DFT results

the gas-phase abstraction In(CH3)3 + CF3 → In(CH2)(CH3)2 + CHF3 by ωB97X-D3(BJ) -> internuclear separation of the reacting C–H bond in the first reactant 1.10 Å, Mayer bond order of the reacting C-H bond in the first reactant 0.95, Hirshfeld stockholder charge of the first reactant's indium atom 0.60 e, Hirshfeld (stockholder) charge on the carbon atom at the site of reaction in the first reactant -0.31 e